Simulation summary

Calculations on Al2IrTi8 in Immm, #71 with DFT-r2SCAN yield an occupation n_3d per Ti atom of 2.9, a Ti 3d-band center vs. EF (occupied states) of -1.44 eV, an occupation n_5d per Ir atom of 7.9, an Ir 5d-band center vs. EF (occupied states) of -3.94 eV, an occupation n_3p per Al atom of 2.7 and an Al 3p-band center vs. EF (occupied states) of -2.35 eV.
With DFT-r2SCAN, we obtain for HfY2O5 in P2_1/c, #14 an electron band mass of 2.20 m_e.